Within rev-vdW-DF2//r²SCAN+rVV10, HfCl4 adsorbed on a full inhibitor layer of 2,2,6,6-tetramethyl-3,5-heptanedione (enol) (bound by Hthd + OH* → C11H19O2* + H2O; 1.4 per nm²), less one molecule per cell, on amorphous SiO2 with 4.1 OH/nm² (1.45 nm² supercell) (remark: not checked against measurements; one patch of a glass that a learned potential made; the slab has a lower form) is found to have a molecular ΔE_ads (negative for binding) of -1.19 eV.

Mo(C6H6)2 adsorbed on a full inhibitor layer of butanethiol (bound by BuSH → C4H9* + S* + ½ H2; 2.7 per nm²), less one molecule per cell, on bare W(110) (1.48 nm² cell) was studied in rev-vdW-DF2//r²SCAN+rVV10 (remark: not checked against measurements; a structure isn't fully relaxed; the inhibitors move aside, over an unknown barrier), where its molecular ΔE_ads (negative for binding) equals -2.42 eV.

Within rev-vdW-DF2//r²SCAN+rVV10, tricarbonyl(2,3-dimethylbutadiene)ruthenium adsorbed on a full inhibitor layer of butylphosphonic acid (bound by BuPO3H2 → PC4H10O3* + ½ H2; 5.7 per nm²) on bare Ru(0001) (1.57 nm² cell) (remark: not checked against measurements; the reference layer relaxed to a lower form) is found to have a molecular ΔE_ads (negative for binding) of -0.44 eV.